Computed values

formula  space group  case  functional  remark  result
Ca2Pd2Sn  C2/c  (11-3) surface  r²SCAN  -  surface energy γ 0.89 J/m^2
Mg2O3V  P-3m1, no. 164  temperature: 300, mass of: V, mass: 24.3  Boltzmann equation in r2SCAN, with V's mass set to 24.3  without scattering by spins  average lattice thermal conductivity at 300 K (BTE, r2SCAN) with the atomic mass of one element changed 42.12 W/m-K; r2SCAN Boltzmann-transport lattice thermal conductivity κl along the best-conducting direction at 300 K after mass substitution on one element 43.21 W/m-K; lattice thermal conductivity along the least conductive direction at 300 K (BTE, r2SCAN, one element's atomic mass modified) 41.57 W/m-K; lattice thermal conductivity anisotropy κ_max/κ_min at 300 K with one element's mass changed (BTE, r2SCAN) 1.04; direction-averaged κL at 300 K without isotope scattering (r2SCAN phonon BTE, modified atomic mass for one element) 47.49 W/m-K; r2SCAN phonon thermal conductivity in the a direction at 300 K from Boltzmann transport theory with one element's mass artificially altered 41.57 W/m-K
CsHg4Na6  P-6m2, no. 187  -  r²SCAN  -  heat of formation -0.20 eV atom⁻¹
CrIn3O6  R-3, no. 148  -  r2SCAN+U  the magnetic order is undecided  maximum local moment m_max 2.48 Bohr magnetons; μ0M 0.00 T; energy gain of the FM state over the most stable alternative spin configuration -1.6 meV per magnetic atom
CdGaSbS  R3m  -  r2SCAN+rVV10  -  lattice thermal conductivity along the a axis at 300 K from the Boltzmann transport equation with r2SCAN 12.75 W/m-K; lattice thermal cond. κ_latt ∥ b (T = 300 K, r2SCAN, Boltzmann eq.) 12.75 W/m-K; lattice contribution to the c-axis thermal conductivity at 300 K from Boltzmann transport theory at the r2SCAN level 10.86 W/m-K; phonon MFP at 50% of cumulative κL at 300 K from the Boltzmann transport equation with r2SCAN 130.4 nm; r2SCAN-BTE orientationally averaged lattice thermal conductivity at 300 K in the isotopically pure limit 12.39 W/m-K; proportion of heat-carrying phonon scattering due to four-phonon interactions in an r2SCAN BTE calculation at 300 K 18.6 %
B2BaHfO6  R-3c, no. 167  -  GGA-PBEsol  -  bulk elastic modulus 99 GPa
Na2SiTe4Zn  I-42m, no. 121  -  r2SCAN+rVV10  -  D_calc 4.84 g cm⁻³; energy relative to competing phases 29 meV per atom; atomization energy per atom 2.95 eV atom⁻¹
Ga5Mn2Ti  I4/mmm, no. 139  -  r2SCAN+DMFT at 600 K with a fixed double counting, paramagnetic, with an assumed rate for phonons  -  electrical resistivity ρ of the paramagnetic phase at 600 K from DMFT 182 micro-ohm cm; S(600 K) from paramagnetic DMFT 2 μV K⁻¹
chalcopyrite CuGaTe2  I-42d  -  strained cells' levels (r2SCAN, without spin-orbit coupling)  -  conduction-band deformation potential 7.0 eV
BeLu2O4  Pnma, no. 62  -  r²SCAN  -  heat of formation -3.57 eV atom⁻¹
AgAl5S8  F-43m, no. 216  -  r²SCAN  -  frequency increase Δω of the highest Raman mode on a linear contraction of 1% 19.1 1/cm
Mg2O8Ru3 (31-1)  C2/m, no. 12  -  r²SCAN  may be polar  surface energy γ 1.16 J/m^2